PtNiSi4 in R-3m was studied in HSE06, where its lowest zone-center optical phonon frequency (negative if imaginary) equals 74.29 cm-1.
Within r2SCAN, Al2Te4Zn in P-42m, no. 111 is found to have a lowest zone-center optical phonon frequency (negative if imaginary) of 63.83 cm-1, a relative permittivity εr (electronic contribution, averaged over directions) of 7.316, an orientationally averaged refractive index in the long-wavelength limit of 2.705 and a birefringence n∥ − n⊥ relative to the optic axis of 0.007.